DFT results

formula	space group	method	depth of the other spin channel's band edge below the valence band maximum [eV]	opposite-spin conduction band edge above the CBM [eV]
AmNaKF6	P-1	DFT (r2SCAN)	1.47	1.90